Fe3F8·2H2O (space group P-1, #2); r2SCAN+U; θCW -382 K [experimental value: Fe3F8(H2O)2 (C2/m): Curie-Weiss temperature -240 K (magnetic susceptibility)]